crystal & space group & theory & result \\
\hline
monoclinic Y$_4$GaN$_5$ & C2/m, no. 12 & DFT-r2SCAN & cell volume per atom 13.7 A^3/atom \\
monoclinic Ba$_8$P$_4$SO & C2/m, no. 12 & DFT-HSE06 & maximum zone-centre phonon frequency ω$_{max}$ of the modelled cell 343.4 cm-1 \\